Within r2SCAN, CuCa₂N in Cmcm is found to have a mean Bader basin volume (Ca) of 14.1 Å³, a mean Bader basin volume (Cu) of 27.5 Å³ and a mean Bader basin volume (N) of 20.6 Å³.
Within r²SCAN+rVV10, MgBi in C2/m is found to have a mean Bader basin volume (Mg) of 8.0 Å³ and a mean Bader basin volume (Bi) of 45.9 Å³.
Within r2SCAN, IrSiTe in P21/c is found to have a mean Bader basin volume (Ir) of 21.6 Å³, a mean Bader basin volume (Si) of 12.2 Å³ and a mean Bader basin volume (Te) of 24.6 Å³.
Within r²SCAN+rVV10, C₁₂H₁₈N₂Zn in P1̄ is found to have a mean Bader basin volume (N) of 13.2 Å³, a mean Bader basin volume (H) of 7.1 Å³, a mean Bader basin volume (Zn) of 13.8 Å³ and a mean Bader basin volume (C) of 9.4 Å³.